Computed values

1. Y$_2$O$_3$ (amorphous), reaction Y-O + HCl → Y-Cl + H-O of one molecule with one Y-O bond, representative Y–O bond of 2.22 Å, attacked Y 6-coordinated by O, leaving O bonded to 4 Y at 104°, 106° and 135° to the bond, product state: r2SCAN+rVV10 (remark: a learned potential made the glass; other bonds change too; the molecule falls apart with no barrier; the attacked bond doesn't fully break) d(Y–O) between the attacked and leaving atoms 2.38 Å, interatomic distance from the attacked Y center to the Cl of the reacting molecule 3.08 Å, Cl(molecule)–H(transferred) distance 2.08 Å, d(O_leaving–H_transferred) 0.98 Å